DFT results

* amorphous InGaZnO4 generated with a cooling rate of 3 K/ps, O atom (bonded to 2 Ga and 1 Zn at 1.83 to 1.88 Å), defect-free, quenched sample 8: HSE06 on r²SCAN geometries (remark: such values missed their lab check; a learned potential made the glass) ¹⁷O quadrupole coupling constant (C_Q) 5.78 MHz